With r2SCAN meta-GGA, we obtain for YPd7Sb2 (space group I4/mmm, #139) an average volume of yttrium atoms by Bader partitioning of 13.2 Å^3, an average volume of palladium atoms by Bader partitioning of 19.0 Å^3 and an average volume of antimony atoms by Bader partitioning of 19.1 Å^3.